| crystal | space group | functional | mean distance from the K site to its 8 nearest neighbours [Å] |
|---|---|---|---|
| Rb3KI8 | Cm | DFT (PBEsol) | 3.679 |
| monoclinic KLiCdO2 | C2/m | DFT (r2SCAN) | 2.878 |